First-principles data

crystal, symmetry, method, elastic constant (C11) [GPa], elastic constant (C12) [GPa], elastic constant (C13) [GPa], elastic constant (C33) [GPa], elastic constant (C44) [GPa], elastic constant (C14) [GPa]
Sn3Ag4Se8, R-3m, r2SCAN+rVV10, 87.6, 53.0, 38.3, 117, 7.2, 6.4